Simulation summary

Compound, Space group, Case, Theory, Remark, Surface energy [J/m²], experiment
Cd2SSe, P3m1, "(11-20) surface, 8.6 Å film", LDA, doubtful: it includes the strain energy of another functional's geometry, 0.43, -
Ga2Ge2O7 (001) surface, C2/c, 4.6 Å thick film, LDA, doubtful: it includes the strain energy of another functional's geometry, 1.21, -
GaAlP2 (11-20) surface, P3m1, 3.8 Å thick film, PBEsol, -, 0.73, -
Ta2O5 (tantalum(V) oxide), Cmmm, "(010) surface plane, 6.6 Å thick film", MACE-MPA-0 (machine-learned potential), -, 0.70, -
Si2CN4 (100) surface, Aea2, 11.1 Å thick film, PET-OMat-S (machine-learned potential), -, 1.21, -
ZrTiN2 (110) surface, P4/mmm, 11.0 Å thick film, PET-OMat-S (machine-learned potential), -, 1.08, -
Mo2Re (001) surface, Fmmm, 13.2 Å thick film, LDA, doubtful: it includes the strain energy of another functional's geometry, 3.38, -
bcc strontium (110) surface, -, 16.5 Å thick film, PW91, doubtful: it includes the strain energy of another functional's geometry, 0.36, -
In2AlSb2As (11-20) surface, P3m1, 4.4 Å thick film, PBE, doubtful: it includes the strain energy of another functional's geometry, 0.37, -
body-centered cubic vanadium metal (110) surface, -, 4.2 Å thick film, r2SCAN, doubtful: it includes the strain energy of another functional's geometry, 2.69, "V (bcc, Im-3m): mean surface energy 2.5 J/m²"
RuGa3 (100) surface, P42/mnm, 6.4 Å thick film, PET-OMat-S (machine-learned potential), -, 1.70, -
CuAl4 (001) surface, C2/m, 17.8 Å thick film, r2SCAN, doubtful: it includes the strain energy of another functional's geometry, 1.03, -
Ta2NbSi6 (001) surface, C222, 19.8 Å thick film, rev-vdW-DF2, doubtful: it includes the strain energy of another functional's geometry, 2.71, -
marcasite-type iron diphosphide (010) surface, -, 11.2 Å thick film, LDA, doubtful: it includes the strain energy of another functional's geometry, 2.24, -
HfMoN2, P-6m2, "(11-20) surface, 6.0 Å film", BLYP, doubtful: it includes the strain energy of another functional's geometry, 1.09, -
K2S (dipotassium sulfide), Fm-3m, "(111) surface plane, 4.2 Å thick film", PBEsol, -, 0.19, -